Simulation summary

TlGaTeSe (Ima2) by SevenNet-l3i5 (machine-learned potential) -> formation energy -0.48 eV/atom
Sn₂BiSb₃Te₈ (Pm), 2D sheet, 1 ML by r2SCAN+rVV10 (remark: doubtful: it includes the strain energy of another functional's geometry) -> formation energy -0.16 eV/atom
rutile-type ruthenium dioxide by DFT (PBE) -> formation energy -1.06 eV/atom [measured: formation enthalpy = -305 kJ/mol (tetragonal, 298 K)]
TiVGe2Si2 (C2) by revPBE (remark: doubtful: it includes the strain energy of another functional's geometry) -> formation energy -0.30 eV/atom
BiSbSeTe₂, 2D sheet by r2SCAN+rVV10 -> formation energy -0.22 eV/atom
Zn₂C (P4₂/mnm) by PET-MAD-S 1.6 (machine-learned potential) -> formation energy 0.53 eV/atom
In₂AlGaO₆ (R3) by MACE-MPA-0 (machine-learned potential) -> formation energy -2.09 eV/atom
ordered In₀.₅Al₀.₅As (P3m1) by DFT (LDA) -> formation energy -0.32 eV/atom
Bi₃TeSe₂ (P3m1) by r2SCAN+D3(BJ) -> formation energy -0.33 eV/atom
ordered Si₀.₇₅Ge₂.₂₅N₄ (P1) by DFT (PBE) (remark: doubtful) -> formation energy -0.31 eV/atom
CuPdSn8 (C222) by DFT (PBE) (remark: doubtful: it includes the strain energy of another functional's geometry) -> formation energy -0.10 eV/atom
NbW₂MoS₈ (P6̄m2) by DFT (LDA) (remark: doubtful: it includes the strain energy of another functional's geometry) -> formation energy -1.08 eV/atom